compound & symmetry & functional & remark & net magnetic moment [μB per atom] \\
\hline
Ag$_{15}$Pd$_2$Ir$_{15}$S$_{32}$ & #6 & r2SCANh & - & 0.00 \\
Zr2RuPd2 & I4/mmm & DFT (r2SCAN) & - & 0.00 \\
Hf$_4$MoN$_5$ & #87 & DFT (r2SCAN) & the magnetic order is undecided & 0.04 \\
Mg2GaGe2P5 & C2221 & DFT (r2SCAN) & - & 0.00 \\